First-principles data

Within r2SCAN on r2SCAN+rVV10 geometries, a Pca2_1 ZrO2 (101) slab in vacuum (6 cation layers) (polar axis c, with 1 × (F⁻ added on the positive face and O replaced by F on the negative face) per 37 Å² cell) (remark: not checked against measurements) is found to have a surface energy γ (mean of both faces, relative to the crystal and free HF and H2O at 0 K) of 0.99 J/m^2, an energy with respect to the bulk monoclinic (P21/c) phase and isolated HF and H2O molecules at 0 K of 433.4 meV per cation, a total energy of the corresponding bulk phase relative to the bulk m-phase (P21/c) of 50.0 meV per cation, an energy change ΔE on adding charges to the faces of the bare film by uptake of HF and loss of H2O (per pair, negative when favoured) of -3.804 eV and a vacuum level (VL) offset of the +P face with respect to the −P face of -0.77 eV.
a free-standing (010) film of 6 cation layers cut from antipolar orthorhombic (Pbca) HfO2 (indexed on a 10.0 × 5.2 × 5.0 Å cell, in-plane lattice relaxed, with areas as cut, bare) was studied in r2SCAN+rVV10 (remark: not checked against measurements), where its surface energy γ (mean of both faces) equals 2.19 J/m^2, its energy above the bulk monoclinic (P21/c) polymorph equals 596.8 meV per cation, its total energy of the corresponding bulk phase relative to the bulk m-phase (P21/c) equals 24.0 meV per cation and its abs(E_vac(top face) − E_vac(bottom face)) equals 0.00 eV.